Computed values

Q: What does HSE06 give for electron carriers in NaNdSe2 (space group R-3m, No. 166)?
A: The highest power factor over relaxation time (300 K) is 11 ×10¹⁰ W/(m K² s), the highest power factor over relaxation time (600 K) is 31 ×10¹⁰ W/(m K² s) and the highest power factor over relaxation time (900 K) is 56 ×10¹⁰ W/(m K² s).